Computed values

crystal  system  method  remark  ¹⁷O NMR quadrupolar coupling parameter C_Q [MHz]
non-crystalline In-Ga oxide of metal composition In:Ga = 1:5  O atom (bonded to 3 Ga; 3.98 Å from the defect) at interstitial H (charge +1; as a hydroxyl; nearest metals Ga at 2.4 Å, Ga at 2.5 Å, In at 2.5 Å, Ga at 2.7 Å and Ga at 3.3 Å)  HSE06 on r2SCAN geometries  such values missed their lab check; a learned potential made the glass  4.81